Within HSE06 with independent particles, Al4V2O9 (P-3c1, trigonal) is found to have an ε∞ (HSE06-IPA) of 3.49 and a HSE06 absorption coefficient at 193 nm of 11.83 per μm. Zn2WO4 (C2/c, monoclinic) was studied in HSE06 with independent particles, where its ε∞ (HSE06-IPA) equals 5.79 and its HSE06 absorption coefficient at 248 nm equals 25.03 per μm. Within HSE06 with independent particles, Rb2PuSe3 (C2/m, monoclinic) is found to have an ε∞ (HSE06-IPA) of 5.55 and a HSE06 absorption coefficient at 248 nm of 54.34 per μm. Cu6TaNbTe8 (P-4m2, tetragonal) was studied in HSE06 with independent particles, where its ε∞ (HSE06-IPA) equals 8.91 and its HSE06 absorption coefficient at 248 nm equals 71.86 per μm.